Task: estimate the RPBE result for the fcc Ir Σ7(321)[-111] symmetric tilt GB with H solute (GB solute coverage = 1.21 atoms nm⁻²) (remark: the same calculation in r2SCAN missed its lab check).
Answer: min. E_seg, E(most stable segregation site) − E(most stable site in bulk Ir) -0.68 eV